Simulation summary

K₂Fe(SO₄)₂·6H₂O Tutton salt was studied in r²SCAN+U, where its electric field gradient V_zz at K equals -0.79 ×10²¹ V/m², its potassium electric field gradient (EFG) asymmetry parameter equals 0.87, its size of the K NMR quadrupolar coupling C_Q equals 1.15 MHz, its highest-frequency K NQR line equals 0.646 MHz, its electric field gradient V_zz at Fe equals 16.7 ×10²¹ V/m² and its iron electric field gradient (EFG) asymmetry parameter equals 0.22. Ra5GeBr5 (C2/m) was studied in r²SCAN+rVV10, where its bulk resistivity times mean free path along the axis where the product is largest equals 79.5 ×10⁻¹⁶ Ω m². Within r2SCAN meta-GGA, PdAg₂Zn₆ (P-62m) is found to have a plasma energy of 7.47 eV, a Fermi velocity v_F (rms) of 10.0 ×10⁵ m/s, a ρλ of 9.88 ×10⁻¹⁶ Ω m², a lowest Drude plasma frequency of 6.48 eV, a plasma frequency along the direction where it is highest of 7.93 eV and a best-axis ρλ of 9.66 ×10⁻¹⁶ Ω m². Within r2SCAN meta-GGA, Ca₂Zn₃GaGe₄ (P-4m2) is found to have a D(E_F) of 0.15 per eV per atom. Within r²SCAN+rVV10 shifted to the HSE06 gap, PaHTeS (R3m) is found to have a refractive index extrapolated to infinite wavelength of 3.18, an ε_∞ of 10.1, a n at 589 nm of 4.49, a long-wavelength refractive-index anisotropy of 0.253, a birefringence Δn at 589 nm of 0.545 and a direct absorption onset at α = 1 μm⁻¹ of 2.06 eV. Within r²SCAN+rVV10, C4H11N9O8 (P-1) is found to have a number of electrons in occupied 2p states per C atom of 1.9, an occupied C 2p band centre relative to the VBM of -5.73 eV, a number of electrons in occupied 1s states per H atom of 0.4, an occupied H 1s band centre relative to the VBM of -7.33 eV, a number of electrons in occupied 2p states per O atom of 4.7 and an occupied O 2p band centre relative to the VBM of -3.65 eV. Within r2SCAN meta-GGA, Cu5Au (P-62m) is found to have a calculated bandgap of 0.00 eV. CeAuAl (Pnma) was studied in r2SCAN meta-GGA, where its shear modulus equals 31.0 GPa, its elastic modulus equals 81.8 GPa, its Poisson's ratio equals 0.32, its crystal density equals 8.99 g cm⁻³, its bulk modulus B equals 75.8 GPa and its universal anisotropy equals 0.62. Within r2SCAN meta-GGA, Ca4Au3As (I4/mmm) is found to have a plasma energy of 4.36 eV, a Fermi velocity v_F (rms) of 6.16 ×10⁵ m/s, a ρλ of 17.6 ×10⁻¹⁶ Ω m², a lowest Drude plasma frequency of 4.30 eV, a plasma frequency along the direction where it is highest of 4.47 eV and a best-axis ρλ of 15.9 ×10⁻¹⁶ Ω m². Within r2SCAN meta-GGA, Hf3Rh2Pd (P4/mmm) is found to have a D(E_F) of 0.78 per eV per atom. Gd₄GaSbS₉ (Aea2) was studied in r2SCAN meta-GGA, where its electric field gradient V_zz at Ga equals -1.91 ×10²¹ V/m², its gallium electric field gradient (EFG) asymmetry parameter equals 0.68, its size of the Ga NMR quadrupolar coupling C_Q equals 7.92 MHz, its highest-frequency Ga NQR line equals 4.26 MHz, its electric field gradient V_zz at Sb equals -25.6 ×10²¹ V/m² and its antimony electric field gradient (EFG) asymmetry parameter equals 0.67. Within r2SCAN meta-GGA, Ti₄SnC₂Bi (P-6m2) is found to have a number of electrons in occupied 2p states per C atom of 3.4, a centre of gravity of the occupied C 2p states with respect to the Fermi energy of -3.73 eV, a number of electrons in occupied 6s states per Bi atom of 1.8, a centre of gravity of the occupied Bi 6s states with respect to the Fermi energy of -11.95 eV and a number of electrons in occupied 6p states per Bi atom of 3.5. Within r2SCAN meta-GGA, Sr3Ag2Au (Cmmm) is found to have a Sr–Au nearest-neighbor distance of 3.28 Å and a Sr–Ag nearest-neighbor distance of 3.34 Å. GaSbCl₆ (P2₁/c) was studied in r²SCAN+rVV10, where its electron band mass equals 8.00 mₑ. Within r2SCAN meta-GGA, FePd₁₅Bi₄ (P4/mmm) is found to have a plasma energy of 2.83 eV, a Fermi velocity v_F (rms) of 3.11 ×10⁵ m/s, a ρλ of 22.5 ×10⁻¹⁶ Ω m², a lowest Drude plasma frequency of 2.19 eV, a plasma frequency along the direction where it is highest of 3.10 eV and a best-axis ρλ of 18.9 ×10⁻¹⁶ Ω m². Within r2SCAN meta-GGA, Ca₃Al₄Si₆ (P-3m1) is found to have an average Bader charge of Ca of 1.39 e, an average Bader charge of Al of 1.88 e and an average Bader charge of Si of -1.95 e. K₃SnSe₃ (P2₁/c) was studied in r²SCAN+rVV10, where its electron band mass equals 1.30 mₑ. Y₃Ru₃Ga₈ (Immm) was studied in r2SCAN meta-GGA, where its imaginary dielectric function ε_2 (interband only) at 3 eV equals 16 and its imaginary dielectric function ε_2 (interband only) at 5 eV equals 10. Within r²SCAN+U, Li5NiOF5 (P4/mmm) is found to have an electron DOS mass m_de of 11 mₑ, a conduction-band effective DOS at 300 K of 9.6e+20 cm^-3, a spacing of the two lowest conduction bands in the spin channel of the CBM of 0.16 eV, a hole effective mass m_h* of 0.85 mₑ, a hole DOS mass m_dh of 1.6 mₑ and a N_v at 300 K of 5e+19 cm^-3. Within r2SCAN meta-GGA, CsSi (P-43n) is found to have a calculated minimum vertical gap between the valence and conduction bands of 1.89 eV. Within r2SCAN meta-GGA, V₃MnRu₄ (R-3m) is found to have an electric field gradient V_zz at Mn of 0.02 ×10²¹ V/m². LaTa₄O₁₂ (Im-3m) was studied in HSE06 hybrid DFT, where its calculated bandgap equals 0.00 eV. Within r2SCAN meta-GGA, PrMgSi₂ (I4₁/amd) is found to have an imaginary dielectric function ε_2 (interband only) at 3 eV of 19 and an imaginary dielectric function ε_2 (interband only) at 5 eV of 8.0. Within r2SCAN meta-GGA, H-type La₂Si₂O₇ is found to have an electron band mass of 13.00 mₑ.